DFT results

Within MACE-MPA-0 (machine-learned potential), a neutral indium antisite on the antimony site (In_{Sb}) in In3AlAs3Sb (space group Pm) (pure-element reservoirs, 32-atom supercell) is found to have a formation energy of 1.11 eV.

The (11-20) surface of RbMgCrF6 (space group P312) (slab thickness = 7.8 Å) was studied in HSE, where its ionization potential equals 8.25 eV.

The (100) surface of Sr2CuGe2O7 (space group P-421m) (slab thickness = 12.4 Å) was studied in HSE, where its surface energy equals 1.08 J/m2.

Within TASK, Ta2Mo2S3Se5 (space group P3m1) is found to have a density of states within about 0.4 eV of the Fermi level of 0.337 states/eV per atom.

Within PBEsol+DMFT, the (110) surface of Fe2AlSi (space group P4/mmm) (slab thickness = 7.9 Å) is found to have a largest lasting moment of a d shell in the paramagnet of 0.975 μB, a largest instantaneous moment of a d shell of 1.914 μB and a mass enhancement of the quasiparticles of 1.921.

Niobium at the nickel position (Nb_{Ni}) in 2H-barium nickel trioxide (substituted fraction x = 1/6) was studied in LDA+U, where its computed widest gap near the Fermi level equals 0.984 eV and its computed gap between filled and empty levels equals 0.000 eV.

Palladium at the silver position (Pd_{Ag}) in Nb2MoRu4Ag (space group P4/mmm) (substituted fraction x = 1/4) was studied in GGA-PBEsol (remark: doubtful), where its substitution energy equals -0.85 eV.

A neutral molybdenum antisite on the tungsten site (Mo_{W}) in WMo3N2 (space group P-4m2) (calculated in a cell of 24 atoms) was studied in r²SCAN+SOC, where its density of states within about 0.4 eV of the Fermi level equals 0.581 states/eV per atom.

Within r²SCAN, a neutral vacant phosphorus site (Va_{P}) in Ga3N2P (space group I-4m2) (pure-element reservoirs, 30-atom supercell) is found to have a formation energy of 0.66 eV.

Within optB88-vdW, Mo2ReS4Se2 (space group Cm) is found to have a density of states within about 0.2 eV of the Fermi level of 0.613 states/eV per atom.

Within HSE, the (101) surface of NiAuIn4 (space group P4/mmm) (slab thickness = 11.0 Å) is found to have a density of states within about 0.2 eV of the Fermi level of 0.450 states/eV per atom.

Within r²SCAN, Co8Au (space group I4/mmm) is found to have a density of states within about 0.2 eV of the Fermi level of 0.684 states/eV per atom, a spin polarisation near the Fermi level of -64.38 %, a shear modulus (Hill average) of 89.95 GPa, a Young's modulus (Hill average) of 235.0 GPa, an elastic constant C11 of 339.8 GPa and an elastic constant C12 of 87.46 GPa.

The (11-20) surface of K4BeP2 (space group R-3m) (slab thickness = 13.8 Å) was studied in vdW-DF3-opt1, where its electron affinity equals 2.47 eV.

Within HSE, Hf5ZrC3N3 (space group P3m1) is found to have a density of states within about 0.4 eV of the Fermi level of 0.184 states/eV per atom.

Within LDA, a neutral Ge-on-Si antisite (site 5 of 7) in GeSi7C7Sn (space group Cm) (48-atom cell, from the pure elements) (remark: doubtful: it includes the strain energy of another functional's geometry) is found to have a formation energy of 1.02 eV.

The (100) surface of V4Rh5 (space group I4/mmm) (slab thickness = 8.0 Å) was studied in LDA (remark: doubtful: it includes the strain energy of another functional's geometry), where its surface energy equals 3.14 J/m2.

The (10-10) surface of La3MnGa3Ge2 (space group P-62m) (slab thickness = 12.4 Å) was studied in GGA-PBEsol (remark: not the ground state), where its work function equals 2.81 eV.

Within r²SCAN, a neutral vacant indium site (Va_{In}) in BaIn2Sb (space group P4mm) (calculated in a cell of 32 atoms) is found to have a density of states within about 0.4 eV of the Fermi level of 0.249 states/eV per atom.

Within r²SCAN, aluminum at the nickel position (Al_{Ni}) (site 5 of 5) in Co3Ni5Cu2 (space group P3m1) (Al doping level: 6.67%) is found to have a lattice constant a of 2.476 Å, a lattice constant c of 20.48 Å, a mean distance from the doped site to its 12 nearest neighbours of 2.507 Å and a change in volume per atom of 0.920 %.

Within r²SCAN, O substituting for F (site 1 of 3) in CaTiF5 (space group C2/c) (1 in 20) is found to have a lattice constant a of 9.060 Å, a lattice constant b of 6.548 Å, a lattice constant c of 7.629 Å, a mean distance from the doped site to its 2 nearest neighbours of 1.821 Å and a change in volume per atom of -1.586 %.

The (11-20) surface of Sc3S2 (space group R-3m) (slab thickness = 7.1 Å) was studied in HSE, where its computed band gap equals 0.00 eV.

A neutral vacant silicon site (Va_{Si}) in CuInSiSe4 (space group I-4) (calculated in a cell of 35 atoms) was studied in r²SCAN+rVV10, where its computed widest gap near the Fermi level equals 1.066 eV and its computed gap between filled and empty levels equals 1.066 eV.

Within HSE, cesium at the potassium position (Cs_{K}) in KIBr6 (space group C2/m) (substituted fraction x = 1/4) is found to have a substitution energy of -0.24 eV.

The (100) surface of YScCu (space group P4/nmm) (slab thickness = 11.1 Å) was studied in LDA (remark: doubtful: it includes the strain energy of another functional's geometry), where its surface energy equals 1.35 J/m2.

Within OFR2, a neutral vacant iron site (Va_{Fe}) in TaFePt2 (space group I4/mmm) (calculated in a cell of 36 atoms) is found to have a density of states within about 0.4 eV of the Fermi level of 0.569 states/eV per atom, a spin polarisation near the Fermi level of -41.23 %, a net spin moment of the cell of 19.01 μB and a largest spin moment on one atom of 2.523 μB.

Iodine at the selenium position (I_{Se}) (site 4 of 4) in HfZrS2Se2 (space group P3m1) (substituted fraction x = 1/16) was studied in r²SCAN+D3(BJ) (remark: doubtful), where its net spin moment of the cell equals 0.293 μB and its largest spin moment on one atom equals 0.050 μB.

Within r²SCAN, zinc at the copper position (Zn_{Cu}) (7-fold site) in SrHfCu4Al2 (space group P-6m2) (substituted fraction x = 1/16) is found to have a substitution energy of -0.10 eV.

NbRu2Fe (space group P4/mmm) was studied in PBEsol+DMFT, where its computed band gap equals 0.00 eV.

Within r²SCAN, sulfur at the oxygen position (S_{O}) (site 1 of 2) in Ca5VO6 (space group C2/m) (substituted fraction x = 1/24) (remark: not the ground state) is found to have a net spin moment of the cell of 12 μB and a largest spin moment on one atom of 2.420 μB.

The (110) surface of RuRh2NiAl4 (space group P4mm) (slab thickness = 4.2 Å) was studied in SevenNet-0 (machine-learned potential), where its surface energy equals 1.80 J/m2.

Within r²SCAN+rVV10, tin at the ruthenium position (Sn_{Ru}) in RuCuO4 (space group Pnc2) (substituted fraction x = 1/4) (remark: doubtful: a missing or small moment may come from starting with too little spin, or none) is found to have a density of states within about 0.4 eV of the Fermi level of 0.553 states/eV per atom.

A neutral nickel antisite on the titanium site (Ni_{Ti}) in MgTiNi (space group P4/nmm) (pure-element reservoirs, 24-atom supercell) was studied in GGA-PBEsol, where its formation energy equals 0.68 eV.